formula  system  functional  remark  trap energy ET − Ev in Si0.5Ge0.5 band-edge reference, vertical transition -1 → -2 [eV]  E_rel (q: -1 → -2, after the vertical transition) [eV]  trap energy ET − Ev in Si0.5Ge0.5 band-edge reference, vertical transition -2 → -1 [eV]  E_rel (q: -2 → -1, after the vertical transition) [eV]  ΔQ (-1/-2) [amu^½ Å]
a Si vacancy near the interface of SiO2 on Si0.5Ge0.5(001) strained to Si  7.9 Å into the Si0.5Ge0.5 from interface 1, at a site bonded to 2 Ge + 2 Si  HSE06 hybrid DFT  one site in one model; this method missed its lab check  0.78  0.28  0.26  0.24  6.0